First-principles data

When the aqueous cleavage of the Si-O bond of Si(OSiH3)2(CH3)-OSiH3 (a cluster model of a low-k organosilicate) by H2O2 (keeping its O-O bond) (3 further explicit waters, etchant at 1 mol/L, associative path) is calculated with ωB97M-V/C-PCM//B3LYP-D4 (remark: this method missed its lab check), the ΔG(separated reactants → reactant complex) at 25 °C is 34.4 kJ/mol, the free energy ΔG of the reaction intermediate referenced to infinitely separated reactants (adduct, 25 °C) is 116.2 kJ/mol and the ΔG of the product complex vs. separated reactants (25 °C) is 47.2 kJ/mol.
When Zr-O bond breaking by NH3(aq) in ZrO2 modeled as a Zr(OH)3-OZr(OH)3 cluster (with 3 extra explicit water molecules and 1 M etchant, route where the new group first attaches to the metal) is calculated with ωB97M-V/C-PCM//B3LYP-D4 (remark: this method missed its lab check; includes the metal's uptake of water; the metal may hold too few waters; forms with a further bridge, which can be much lower, were left out), the ΔG(separated reactants → reactant complex) at 25 °C is -99.1 kJ/mol, the Gibbs free energy change at 25 °C from the separated reactants to transition state 1 (Zr-N bond-forming step) is -88.8 kJ/mol, the relative free energy of the pre-cleavage intermediate carrying a new non-aqua ligand on the metal (25 °C, sum of isolated reactants set to zero) is -144.6 kJ/mol, the free energy of the second transition state (Zr–O bond breaking) relative to the isolated reactants at 25 °C is -64.5 kJ/mol and the ΔG of the product complex vs. separated reactants (25 °C) is -85.6 kJ/mol.
When the aqueous cleavage of the B-O bond of [B(OH)F2-OSiH3]⁻ (a cluster model of borosilicate glass) by H3PO4 (3 further explicit waters, etchant at 1 mol/L, dissociative path) is calculated with LC-ωPBE-D3(BJ)/SMD//B3LYP-D4 (remark: this method missed its lab check), the ΔG(separated reactants → reactant complex) at 25 °C is 8.4 kJ/mol, the Gibbs energy of the first transition state relative to the separated reactants (B-O breaks and H transfer, 25 °C) is 66.4 kJ/mol, the G_rel of the intermediate (bond cleaved without replacement, T = 25 °C, isolated reactants as zero) is 61.9 kJ/mol and the ΔG of the product complex vs. separated reactants (25 °C) is 8.7 kJ/mol.
We ran DLPNO-CCSD(T)/CBS//B3LYP-D4 plus ωB97M-V/SMD solvation on the aqueous cleavage of the Si-N bond of SiCl(OH)2-NHSiH3 (a cluster model of nitride with leftover Cl) by HF (explicit solvation by 3 further H2O, 1 mol dm⁻³ etchant, by an associative mechanism) (remark: this method missed its lab check) and found that its ΔG(separated reactants → reactant complex) at 25 °C is 22.3 kJ/mol, its first transition-state Gibbs energy referenced to infinitely separated reactants (silicon–fluorine bond formation and 2 hydrogen transfers, 25 °C) is 53.0 kJ/mol, its relative Gibbs energy of intermediate 1 (adduct, 25 °C, separated reactants = 0) is 18.6 kJ/mol, its free energy of intermediate 2 (an adduct) with respect to the isolated reactants at 25 °C is -16.9 kJ/mol, its Gibbs free energy of TS3 (Si-N bond cleavage) relative to the separated reactants at 25 °C is -1.3 kJ/mol and its ΔG of the product complex vs. separated reactants (25 °C) is -50.7 kJ/mol.
We ran ωB97M-V/C-PCM//B3LYP-D4 on the aqueous oxidation of the Ge-Ge bond of GeH2F-GeH3 (a cluster model of germanium) by HO2⁻ (3 further explicit waters, etchant at 1 mol/L, multistep oxidation) (remark: this method missed its lab check) and found that its ΔG(separated reactants → reactant complex) at 25 °C is 33.1 kJ/mol, its first transition-state Gibbs energy referenced to infinitely separated reactants (germanium–oxygen bond formation and 2 hydrogen transfers, 25 °C) is 23.1 kJ/mol, its free energy ΔG of the reaction intermediate referenced to infinitely separated reactants (adduct, 25 °C) is -21.5 kJ/mol and its ΔG of the product complex vs. separated reactants (25 °C) is -384.1 kJ/mol.
We ran LC-ωPBE-D3(BJ)/SMD//B3LYP-D4 on Si-Ge bond breaking by HF(aq) in SiGe modeled as a SiH(SiH3)2-GeH3 cluster (explicit solvation by 3 further H2O, 1 mol dm⁻³ etchant, by an associative mechanism) (remark: this method missed its lab check) and found that its ΔG(separated reactants → reactant complex) at 25 °C is 29.6 kJ/mol, its relative Gibbs energy of intermediate 1 (adduct, 25 °C, separated reactants = 0) is 86.5 kJ/mol, its ΔG(IM2) relative to isolated reactants (bond cleaved, new group on central atom, T = 25 °C) is 126.0 kJ/mol and its ΔG of the product complex vs. separated reactants (25 °C) is -18.3 kJ/mol.
We ran r2SCAN-D4/SMD//B3LYP-D4 on the aqueous cleavage of the Si-Cl bond of Si(OSiH3)2(OH)-Cl (a cluster model of SiO2 with leftover Cl) by water (3 further explicit waters, in pure water, associative path) (remark: this method missed its lab check) and found that its ΔG(separated reactants → reactant complex) at 25 °C is 8.0 kJ/mol, its Gibbs free energy change at 25 °C from the separated reactants to transition state 1 (Si-O bond-forming step) is 42.2 kJ/mol, its free energy ΔG of the reaction intermediate referenced to infinitely separated reactants (adduct, 25 °C) is 23.3 kJ/mol, its ΔG‡ of TS2 (Si–Cl scission with 2 H transfers, 25 °C) measured from the separated reactants is 23.2 kJ/mol and its ΔG of the product complex vs. separated reactants (25 °C) is -34.4 kJ/mol.
When Si-N cleavage in SiH(NH2)2-NHSiH3 (cluster model of H-rich nitride or polysilazane, water as reactant and solvent) (associative reaction in pure water with 3 more waters included explicitly) is calculated with ωB97M-V/C-PCM//B3LYP-D4 (remark: this method missed its lab check), the ΔG(separated reactants → reactant complex) at 25 °C is 22.6 kJ/mol, the Gibbs free energy change at 25 °C from the separated reactants to transition state 1 (Si-O bond-forming step) is 78.2 kJ/mol, the relative Gibbs energy of intermediate 1 (adduct, 25 °C, separated reactants = 0) is -7.6 kJ/mol, the Gibbs energy ΔG of transition state 2 (transfer of hydrogen) relative to the infinitely separated reactants at 25 °C is 31.7 kJ/mol, the free energy of intermediate 2 (an adduct) with respect to the isolated reactants at 25 °C is 29.2 kJ/mol and the ΔG(separated reactants → adduct IM3) at 25 °C is 22.5 kJ/mol.